Calculated properties

- a-InGaZnO (In:Ga:Zn = 1:3:6), O atom (of a hydroxyl; neighbours Ga at 1.86 Å (which has 4 O), Zn at 1.91 Å (4 O); H at 1.005 Å; 1.0 Å from the defect) at interstitial H (charge +1; as a hydroxyl; nearest metals Zn at 2.4 Å, Ga at 2.5 Å, Zn at 2.6 Å, Zn at 2.8 Å and Zn at 2.9 Å): r2SCAN meta-GGA (remark: not checked against measurements; a learned potential made the glass; without the cell's charged background, about 0.2 eV higher per unit of positive charge; with the core hole its sign may differ) O 1s BE shift (initial state only) vs. mean O BE of the defect-free film 0.73 eV, O 1s BE shift (initial state only, same atom, defective minus pristine) 1.08 eV
- a-InGaZnO (In:Ga:Zn = 1:2:1), O atom (bonded to 1 In, 1 Ga and 2 Zn; 3.97 Å from the defect) at an O vacancy holding one H (charge +1; as H on metal; the missing O was bonded to 1 In, 1 Ga and 1 Zn; nearest metals Ga at 1.7 Å, Zn at 1.9 Å, In at 2.9 Å, Zn at 3.5 Å and Ga at 3.5 Å): r2SCAN meta-GGA (remark: not checked against measurements; a learned potential made the glass; includes a lasting rearrangement of the glass; without the cell's charged background, about 0.2 eV higher per unit of positive charge; with the core hole its sign may differ) O 1s BE shift (initial state only) vs. mean O BE of the defect-free film 0.33 eV, O 1s BE shift (initial state only, same atom, defective minus pristine) 0.12 eV